Computed values

compound	method	electronic dielectric constant	static dielectric constant
amorphous Sb–Se (22 at.% Sb and 78 at.% Se)	r²SCAN+rVV10	8.85	14.7
amorphous Sb–S (38 at.% Sb and 62 at.% S)	r²SCAN+rVV10	7.43	16.3
amorphous Sb33Se67	r²SCAN+rVV10	9.79	22.4